[r²SCAN] Ga3AlP4 (P-43m), interstitial F, an ordered alloy: Bader charge on F for defect charge state q = +1 = -0.91 e, Bader charge on F for defect charge state q = -1 = -0.92 e